DFT results

* amorphous-phase InGaZnO4, O atom (bonded to 2 Ga and 2 Zn; 2.69 Å from the defect) at an O vacancy holding two H (charge 0; as two H on metals; the missing O was bonded to 2 In, 1 Ga and 1 Zn; nearest metals Ga at 2.1 Å, In at 2.2 Å, Zn at 2.3 Å, In at 2.5 Å and Zn at 3.2 Å): r2SCAN meta-GGA (remark: not checked against measurements; a learned potential made the glass; with the core hole its sign may differ) ΔE_B(O 1s, initial state) with respect to the pristine-film O average 0.26 eV, change in the atom's initial-state O 1s binding energy on introducing the defect -0.18 eV